First-principles data

When CaNi4O8 [R-3m] is calculated with HSE03 (remark: doubtful), the calculated band gap is 1.41 eV.